DFT results

| compound | symmetry | case | method | remark | result |
|---|---|---|---|---|---|
| HfZrO₄ | Pc | O self-interstitial, polar orthorhombic phase, Hf and Zr in alternate (001) planes, charge +1, spin 1/2, about C1 symmetry, nucleus: Zr with 7 O at 2.03 to 2.28 Å, 4.57 Å from the atom with the most spin | HSE06 | this charge is never the stable one; the isotropic part is numerically unsure by about 3 MHz; the isotropic part lacks core polarization | smallest-magnitude principal value of the ⁹¹Zr hyperfine tensor -4.89 MHz; ⁹¹Zr hyperfine interaction tensor eigenvalue of second-largest magnitude -4.98 MHz; ⁹¹Zr principal hyperfine coupling constant of largest magnitude -7.05 MHz |
| aqueous conversion of [Hf(C6H6O7)(H2O)5]²⁺ (dodecahedral, singlet, ligand bound by 1 alcohol OH and 2 carboxyl O, protonated at carboxyl O and coordinated alcohol O) to [Hf(C6H6O7)(H2O)6]²⁺ (dodecahedral, singlet, ligand bound by 1 alcohol O and 1 carboxyl O, protonated at carboxyl O ×2) | - | balanced by liquid water; ligand, in any protonation state: citrate | ωB97M-V/SMD//B3LYP-D4 with no outer waters | not checked against measurements | ΔG° at 25 °C 31.4 kJ mol⁻¹ |
| pristine (001) facet of C54-type TiSi₂ | - | Si atom (in H7NSi3; bonded to 2 H and N, and to Ti of the surface) of reacted trisilylamine (split into H8NSi3 (on Si and Ti) and H (on Si and Ti)), coverage 0.64 per nm² | r2SCAN on r2SCAN+rVV10 geometries | the thin slab distorts; the surface is metastable, as it has a lower form; other products may be lower | Bader effective charge of silicon in the ground state 1.96 e; QTAIM charge of Si in the presence of the core hole, including the hole's charge 1.18 e; Bader electrons gained by the adsorbate upon core-hole creation (overestimates the charge transfer) 1.12 |
| gas-phase ion-pair production with cation rearrangement (e⁻ + SiF₃(NiPr₂) → SiF₃⁻ + NiPr₂⁺ + e⁻) | - | - | PBE0-D3(BJ)//ωB97X-D3(BJ) | not checked against measurements | thermodynamic energy threshold E_thr at 0 K 7.17 eV |